Compound  Symmetry  System  Functional  Strain normal to the (0001) plane [%]
rhombohedral CHf5N4  R-3m, no. 166  (0001) biaxial strain, ε = +2%  DFT-PBEsol  -1.474
hexagonal Ag3AuIn2  P-6m2, no. 187  (0001) biaxial strain, ε = +1.2%  DFT-PBEsol  -0.646
trigonal CNbTa  P3m1, no. 156  (0001) biaxial strain, ε = +0.75%  DFT-PBEsol  -0.418
rhombohedral GaInMgO4  R3m, no. 160  (0001) biaxial strain, ε = -3%  DFT-PBEsol  2.925